Crystal & Symmetry & System & Method & Result \\
\hline
Y2PtZn5 & P21/m & neutral Pt-on-Zn antisite (9-fold site), 32-atom cell & DFT-r2SCAN & average displacement of first-nearest-neighbor atoms away from the defect site 0.007 Å; maximum displacement of a host atom from its unrelaxed position 0.171 Å \\
Sr₂Cu (010) & C2/m & 6.4-Å-thick slab & DFT-r2SCAN & mean nearest-neighbour distance 2.886 Å; height difference between the highest and lowest nuclei in the film 4.399 Å; minimum interatomic distance 2.411 Å \\